{"formula": "orthorhombic Ti6AlC4", "sg": "Cmcm", "xc": "r²SCAN", "theoretical density [g/cm³]": 4.53, "E_compound − E_competing phases [meV atom⁻¹]": 54, "E_coh per atom [eV atom⁻¹]": 6.49, "density of states at the Fermi level [per eV per atom]": 0.41}
{"formula": "monoclinic Na10Ni7Al12O36", "sg": "C2/m", "xc": "r²SCAN", "theoretical density [g/cm³]": 3.91, "E_compound − E_competing phases [meV atom⁻¹]": 18, "E_coh per atom [eV atom⁻¹]": 5.19}